Simulation summary

orthorhombic Ba2GeSi3 (Fmmm, No. 69) by DFT (r2SCAN) => shortest Si–Si distance 2.38 Å, d_NN(Ge–Si) 2.48 Å, d_NN(Ba–Si) 3.43 Å
orthorhombic Ba6PS4 (Cmcm, No. 63) by r2SCAN+rVV10 => Drude plasma energy ħΩ_p 0.67 eV, RMS Fermi velocity 1.90 ×10⁵ m/s, resistivity–mean free path product (ρλ) 236 ×10⁻¹⁶ Ω m², lowest free-carrier plasma energy 0.57 eV, max. plasma freq. 0.76 eV, ρ × λ (best axis) 179 ×10⁻¹⁶ Ω m²
monoclinic CsKMn2Cl6 (C2/c, No. 15) by hybrid DFT (HSE06) => theoretical band-gap energy 5.61 eV
GdSb2O4I (P4/mmm) by hybrid DFT (HSE06) => theoretical band-gap energy 1.38 eV
tetragonal VFeNiGa (I-4m2, No. 119) by DFT (r2SCAN) => ⟨V_Bader⟩(V) 9.9 Å^3, ⟨V_Bader⟩(Fe) 12.5 Å^3, ⟨V_Bader⟩(Ni) 12.8 Å^3, ⟨V_Bader⟩(Ga) 12.8 Å^3
tetragonal YMg6Zr (P4/mmm, No. 123) by DFT (r2SCAN) => yttrium 4d density of states at the Fermi energy per eV per yttrium atom 0.37, zirconium 4d density of states at the Fermi energy per eV per zirconium atom 0.61
Ir4GaAl3 (P4/mmm) by DFT (r2SCAN) => colour parameter L* 72, color coordinate a* 2, CIELAB b* 3, C* 4
monoclinic Ba3Ga2As4 (C2/c, No. 15) by r2SCAN+rVV10 => shear modulus 15.6 GPa, elastic modulus (E) 41.7 GPa, ν 0.34, mass density 5.28 g/cm³, bulk modulus of elasticity 42.1 GPa, elastic anisotropy index Aᵁ 5.9
La4Mg3Co2 (P2/m) by DFT (r2SCAN) => ΔE_f -0.05 eV/atom
orthorhombic strontium zirconium selenide (SrZrSe3) (Pnma, No. 62) by r2SCAN+rVV10 => electric field gradient V_zz at Sr 1.08 ×10²¹ V/m², EFG asymmetry (Sr) 0.57, magnitude of C_Q(Sr) 7.93 MHz, frequency of the uppermost Sr NQR line 1.29 MHz, electric field gradient V_zz at Zr -3.80 ×10²¹ V/m², EFG asymmetry (Zr) 0.45
Ti8AlGe2 (C2/m) by DFT (r2SCAN) => n(Ti 3d) per atom summed over filled states 2.9, occupied Ti 3d band center relative to the Fermi level -1.34 eV, n(Al 3p) per atom summed over filled states 2.7, occupied Al 3p band center relative to the Fermi level -2.27 eV, n(Ge 4s) per atom summed over filled states 1.4, occupied Ge 4s band center relative to the Fermi level -9.27 eV
triclinic C12H24Cl4CuN6O8S2 (P-1, No. 2) by hybrid DFT (HSE06) => theoretical minimum vertical gap between the valence and conduction bands 3.23 eV